DFT results

We ran PET-OMAD-S (machine-learned potential) on LaNaSe2 (P-3m1, no. 164) and found that its formation energy per atom is -1.59 eV/atom. When Al9TiY2 (P-3m1, no. 164) is calculated with r2SCAN, the formation energy per atom is -0.41 eV/atom. When Mo2WAl9 (Fmmm) is calculated with rev-vdW-DF2, the formation energy per atom is -0.21 eV/atom. We ran r2SCAN on kesterite SnCu2MgSe4 and found that its formation energy per atom is -0.61 eV/atom.